DFT results

With HLE17, we obtain for a freestanding sheet of cobaltic chloride (C2/m) (2 layers) an ionisation energy of 8.96 eV. Calculations on the (101) Nb5W4Al surface (P4/mmm) (9.5 Å film) with r2SCAN meta-GGA yield a surface energy γ of 3.18 J m⁻². With HSE06 hybrid DFT, we obtain for P_{Se} (next to 4 Cd) in Cd3Hg3S4Se2 (P3m1) (1 in 6) (remark: doubtful) a net magnetic moment of the simulation cell (spin only) of 0.000 μ_B and a maximum local spin moment of 0.046 μ_B. Calculations on the (010) ScCoTiSi2 surface (C2/m) (7.7 Å film) with DFT (PBEsol) yield a calculated VBM–CBM gap of 0.00 eV. Calculations on the (110) LaN2 surface (Fm-3m) (4.1 Å film) with r2SCAN meta-GGA yield a mean density of states in a window of roughly ±0.2 eV centred on EF of 0.737 states/eV per atom. Calculations on the (110) SrAgBi surface (F-43m) (10.0 Å film) with DFT (PBEsol) yield a surface energy γ of 0.62 J m⁻². With SCAN+rVV10, we obtain for Pt_{Be} in beryllium monoxide (P4_2/mnm) (1 in 32) a net magnetic moment of the simulation cell (spin only) of 1.999 μ_B and a maximum local spin moment of 1.274 μ_B. With HSE06 hybrid DFT, we obtain for stannite CuZn2InS4 (remark: doubtful: it includes the strain energy of another functional's geometry) an E_f of -0.80 eV atom⁻¹.